1. orthorhombic Sc2Hf2Ru7As6 in #69: r²SCAN shear modulus 97.1 GPa, Young's modulus 250 GPa
2. monoclinic Ba2CuPdO4 in #11: r²SCAN density 6.24 g/cm³, energy above competing phases 30 meV/atom, cohesive energy 4.74 eV/atom
3. trigonal Ba3P2Se8 in #164: r2SCAN+rVV10 formation energy -1.28 eV/atom
4. cubic MnNiCuIn in #216: r²SCAN bulk modulus 127 GPa
5. tetragonal ThCoSi in #109: r²SCAN shear modulus 28 GPa, Young's modulus 78 GPa
6. CuCl2 in Pca21: r2SCAN+rVV10 density 3.64 g/cm³, energy above competing phases 22 meV/atom, cohesive energy 3.03 eV/atom [lab value: CuCl2 (C2/m): density 3.386 g/cm³ (anhydrous), cohesive energy 2.85 eV per atom (heats of formation)]
7. orthorhombic CsCuCrF6 in #74: r2SCAN+U volume 15.3 Å³/atom
8. trigonal Mg2ZnSb2 in #156: r2SCAN+rVV10 volume 24.4 Å³/atom
9. monoclinic Mg2Mn3Si5N10 in #8: r²SCAN largest atomic moment 3.72 μB, magnetisation 0.00 T, lead of parallel spins over the best other order -266 meV per magnetic atom
10. trigonal PbHfBr6 in #163: r2SCAN+rVV10 volume 32.4 Å³/atom
11. Li2C2O4 in P-1: HSE theoretical band gap 5.12 eV
12. triclinic CdFeF6 in #2: r2SCAN+U density 4.35 g/cm³, energy above competing phases 14 meV/atom
13. tetragonal NaPtPb in #129: r²SCAN theoretical band gap 0.00 eV
14. tetragonal Hf2Ga in #140: r²SCAN shear modulus 71 GPa, Young's modulus 179 GPa
15. Cs2AuSn in I-42m: r²SCAN density 4.62 g/cm³, energy above competing phases 56 meV/atom, cohesive energy 2.35 eV/atom
16. orthorhombic ordered Cs1.5Rb0.5Se in #26: r2SCAN+rVV10 volume 41.5 Å³/atom
17. BaAl2O(BO3)2 in Cm: r²SCAN bulk modulus 64 GPa
18. tetragonal Rb2WI2Br4 in #139: r2SCAN+U+rVV10 magnetic moment 0.00 μB/atom
19. triclinic Ca2Al2(B2O5)(BO3)2 in #2: r²SCAN electronic permittivity by r2SCAN 2.94
20. triclinic Mn3O2(PO4)2 in #2: r²SCAN volume 10.8 Å³/atom
21. K2RuS2 in Immm: r2SCAN+rVV10 magnetic moment 0.00 μB/atom
22. filled skutterudite CeFe4Sb12: r²SCAN formation energy -0.12 eV/atom
23. hexagonal RuB3 in #187: linear response in PBEsol electron-phonon coupling λ 0.54
24. monoclinic AgSnF8 in #5: r²SCAN largest atomic moment 0.36 μB, magnetisation 0.00 T, lead of parallel spins over the best other order -28 meV per magnetic atom